Task: estimate the r²SCAN result for tetragonal NiRuY₂ (#123).
Answer: resistivity from phonons at 300 K (in the basal plane) 12.03 μΩ cm, resistivity from phonons at 300 K (along c) 5.436 μΩ cm, electron-phonon coupling constant λ 0.113 and electrons' mean free path at 300 K 23.58 nm

Q: What does GGA-PBEsol give for Mo2GaC MAX phase (P63/mmc)?
A: The resistivity from phonons at 300 K (in the basal plane) is 20.68 μΩ cm, the resistivity from phonons at 300 K (along c) is 57.32 μΩ cm, the electron-phonon coupling constant λ is 0.722 and the electrons' mean free path at 300 K is 3.756 nm.